Calculated properties

With r²SCAN, we obtain for K2ZnGe2O6 (C2221) an average K Bader charge of 0.87 e, an average Zn Bader charge of 1.32 e, an average Ge Bader charge of 2.43 e and an average O Bader charge of -1.32 e.